Crystal, Symmetry, System, Method, Remark, Result
α-quartz SiO2, #154, "defect pair of a H interstitial and a F-on-O substitution, charge -1, spin 1/2, about C1 symmetry, nucleus: Si with 1 H at 1.63 Å, 3 O at 1.67 to 1.71 Å, 1 F at 1.68 Å and 1 Si at 2.58 Å, 2.58 Å from the atom with the most spin", r2SCAN on HSE06 geometries, this charge is never the stable one; the isotropic part lacks core polarization, isotropic hyperfine constant a(²⁹Si) 21.4 MHz; axial component b of the ²⁹Si hyperfine tensor (A∥ = a + 2b) -9.12 MHz
low-density amorphous structure of InGaZnO4 at 4.75 grams per cubic centimetre, -, "O atom (neighbours Ga at 1.91 Å (which has 4 O), In at 1.99 Å (4 O), In at 2.04 Å (5 O); 2.8 Å from the defect) at an O vacancy holding one H (charge +1; as H on metal; the missing O was bonded to 2 In and 1 Ga; nearest metals Ga at 1.8 Å, In at 2.3 Å, In at 2.7 Å, Zn at 3.2 Å and In at 3.5 Å)", r²SCAN, "not checked against measurements; a learned potential made the glass; without the cell's charged background, about 0.2 eV higher per unit of positive charge; with the core hole its sign may differ", "O 1s XPS binding energy shift (initial-state approximation) referenced to the mean of all O sites in the defect-free film 0.25 eV; O 1s binding energy shift in the initial-state approximation, relative to the same atom without the defect 0.36 eV"